| Crystal | Space group | Case | Functional | Remark | Result | lab value |
|---|---|---|---|---|---|---|
| MoTlOCl4 | C2, no. 5 | +0.75% biaxial strain parallel to (100) | vdW-DF-C09 | - | total magnetic moment per atom 0.14 μ_B/atom | - |
| scandium aluminum nitride (ScAl2N3) | I-4m2, no. 119 | - | BEEF-vdW | doubtful | directionally averaged hole effective mass (harmonic mean) 1.881 m_e | - |
| Cs2KLa3Te6 | C2/m | - | r2SCAN | - | directionally averaged hole effective mass (harmonic mean) 0.534 m_e | - |
| Cd3Mg2SeTe4 | R3m, no. 160 | - | PBEsol | - | enthalpy of formation -0.58 eV atom⁻¹ | - |
| strontium iron carbide (SrFe2C2) | I4/mmm, no. 139 | - | r2SCAN | - | enthalpy of formation 0.03 eV atom⁻¹ | - |
| rubidium scandium oxide (RbScO2) | I-42d, no. 122 | external pressure of 3 GPa | r2SCAN | without LO-TO splitting | highest optical phonon frequency at Γ 751 1/cm | - |
| SrLa2S2H4 | I4/mmm | - | PBEsol | - | Debye characteristic temperature from elastic data 394.8 K | - |
| WMoIrAl intermetallic | F-43m, no. 216 | - | LDA | - | enthalpy of formation -0.26 eV atom⁻¹ | - |
| LaMnSi | P4/nmm | on the lattice of LaMnGe | SevenNet-0 (machine-learned potential) | - | minimum optical phonon frequency ω_min at the Γ point (imaginary modes negative) 52.10 1/cm | - |
| zinc-blende ZnSe | F-43m, no. 216 | - | PBEsol | - | bulk elastic modulus 66 GPa | bulk modulus 62 GPa (zincblende, ultrasonic) |
| BaMg3C4N8 | R-3m | - | r2SCAN | - | directionally averaged hole effective mass (harmonic mean) 0.914 m_e | - |
| Al4N3P | I-42m | - | r2SCAN | - | enthalpy of formation -1.21 eV atom⁻¹ | - |